Simulation summary

Crystal	Case	Functional	Remark	d-orbital spin population in the atom's PAW sphere [electrons]
rutile TiO2	Mg substituting for Ti next to Mg substituting for Ti, charge -1, spin 1/2, about C1 symmetry, nucleus: Ti with 6 O at 1.80 to 2.16 Å, 2.16 Å from the atom with the most spin	HSE06	this charge is never the stable one	-0.006